{"compound": "GaN in the flat-layer P6_3/mmc-type hexagonal structure (planarity imposed), 41.7% of cation sites occupied by In", "system": "zero external stress, random alloy modelled by one Ga28In20N48 SQS", "method": "HSE06 on r²SCAN+rVV10 geometries", "remark": "this method missed its lab check", "calculated E_gap (counting any defect levels) [eV]": 1.79}
{"compound": "scandium-doped wurtzite GaN (41.7% of cation sites) with dopants only in alternate basal planes", "system": "free of stress, Ga28Sc20N48 per cell, coherent 180° polarization switching through the hexagonal layered form", "method": "HSE06 on r²SCAN+rVV10 geometries", "calculated E_gap (at the transition state) [eV]": 1.84}
{"compound": "HfO2 (polar orthorhombic Pca2₁) doped with Ca on 3.12% of the cation sublattice and charge-balanced by vacancies on 1.56% of O sites", "system": "εxx = εyy = +1% referred to the polar phase's (111) plane, this phase's own lowest-energy orientation, one SQS realization, Hf31CaO63", "method": "LDA", "remark": "not checked against measurements", "calculated E_gap (counting any defect levels) [eV]": 3.59}
{"compound": "tetragonal ZrO2 in P42/nmc with Al at 6.25% of the cation sites, compensating O vacancies at 1.56% and non-compensating O vacancies at 1.56% of the O sites", "system": "zero external stress, random alloy modelled by one Zr30Al2O62 SQS", "method": "HSE06 on r²SCAN+rVV10 geometries", "remark": "not checked against measurements", "calculated E_gap (counting any defect levels) [eV]": 2.07}
{"compound": "anatase TiO2 with 6 Zr for Ti in 8 formula units", "system": "one quasi-random cell, stress-free, space group P-1", "method": "DD-PBE0 on r²SCAN+rVV10 geometries", "remark": "not checked against measurements", "calculated E_gap [eV]": 4.74}
{"compound": "Hf0.5Zr0.5O2 (polar orthorhombic Pca2₁) doped with Ba on 3.12% of the cation sublattice and charge-balanced by vacancies on 1.56% of O sites", "system": "(111) film, in-plane biaxial strain +3%, a single quasi-random Zr16Hf15BaO63 configuration", "method": "PBEsol", "remark": "not checked against measurements", "calculated E_gap (counting any defect levels) [eV]": 3.76}
{"compound": "P21/c-phase ZrO2 with 6.25% of the cation sites taken by Sc and 3.12% of the anion sites taken by F", "system": "zero external stress, random alloy modelled by one Zr30Sc2O62F2 SQS", "method": "LDA", "remark": "not checked against measurements", "calculated E_gap (counting any defect levels) [eV]": 3.66}
{"compound": "antipolar o-ZrO2 (Pbca) with 6.25% Gd cation substitution compensated by 1.56% vacancies on the O sublattice", "system": "εxx = εyy = +3% referred to the polar phase's (111) plane, this phase's own lowest-energy orientation, one SQS realization, Zr30Gd2O63", "method": "HSE06 on r²SCAN+rVV10 geometries", "remark": "not checked against measurements; 4f levels left out", "calculated E_gap (counting any defect levels) [eV]": 5.25}
{"compound": "anatase TiO2", "system": "(101) film at -2% biaxial strain, space group C2/m", "method": "DD-PBE0 on r²SCAN+rVV10 geometries", "remark": "not checked against measurements", "calculated E_gap [eV]": 3.52}
{"compound": "Ge-doped monoclinic Hf0.5Zr0.5O2 (P21/c) with 6.25% of cation sites substituted", "system": "εxx = εyy = +3% referred to the polar phase's (001) plane, this phase's own lowest-energy orientation, one SQS realization, Hf15Zr15Ge2O64", "method": "r²SCAN+rVV10", "remark": "not checked against measurements", "calculated E_gap (counting any defect levels) [eV]": 4.15}
{"compound": "Er-doped rutile TiO2 with 2 Er replacing Ti and 1 O vacancy per 16 formula units", "system": "stress-free P1 structure, lowest-energy arrangement identified", "method": "HSE06 on r²SCAN+rVV10 geometries", "remark": "not checked against measurements; the rutile cell can't hold a distortion that may lower it; 4f levels left out", "calculated E_gap [eV]": 3.71}
{"compound": "Si-doped tetragonal Hf0.5Zr0.5O2 (P42/nmc) with 6.25% of the cation sites substituted", "system": "εxx = εyy = 0% referred to the polar phase's (111) plane, this phase's own lowest-energy orientation, one SQS realization, Hf15Zr15Si2O64", "method": "HSE06 on r²SCAN+rVV10 geometries", "remark": "not checked against measurements; the tetragonal cell is distorted, and is tetragonal only on average", "calculated E_gap (counting any defect levels) [eV]": 5.73}
{"compound": "TiO2 (rutile phase, 8-f.u. supercell, 1 Ti replaced with Sn)", "system": "(101) film coherently strained to SnO2, space group P1", "method": "DD-PBE0 on r²SCAN+rVV10 geometries", "remark": "not checked against measurements; for one orientation of the dopants", "calculated E_gap [eV]": 3.50}
{"compound": "lanthanum- and yttrium-doped Pca2_1 HfO2 with the two dopants on 6.25% and 6.25% of the cation sites respectively and 3.12% of the O sites vacant for charge compensation", "system": "stress-free, single Hf28La2Y2O62 special quasirandom structure, collective polarization reversal through the nonpolar tetragonal intermediate", "method": "HSE06 on r²SCAN+rVV10 geometries", "remark": "includes an atom's hop to another site; the tetragonal structure is distorted", "calculated E_gap (at the transition state) [eV]": 5.69}
{"compound": "the 180° domain wall on (31-40) in wurtzite BN", "system": "an IDB* with a kink every 3½ cells, whose step moves those kinks", "method": "HSE06 on r²SCAN+rVV10 geometries", "remark": "not checked against measurements; small changes of the gap are unreliable", "calculated E_gap (of a single domain, on the supercell's k-mesh) [eV]": 6.62, "calculated E_gap (with the walls, on the supercell's k-mesh) [eV]": 6.57, "valence band maximum referenced to the monodomain VBM [eV]": -0.01, "conduction band offset relative to a single domain [eV]": -0.06}
{"compound": "RbTaO3", "space_group": "Amm2", "method": "DD-PBE0 on r²SCAN+rVV10 geometries", "remark": "one mode may be slightly unstable", "calculated E_gap [eV]": 3.77}